r2SCAN+rVV10 run on ZrSn2Se4 (space group Pbam) finished: highest phonon frequency = 237 cm-1, highest longitudinal phonon frequency at gamma = 237 cm-1, mean phonon frequency = 123 cm-1, Debye temperature of the mean phonon frequency = 235 K, widest phonon gap = 0 cm-1, zero point energy = 22.8 meV/atom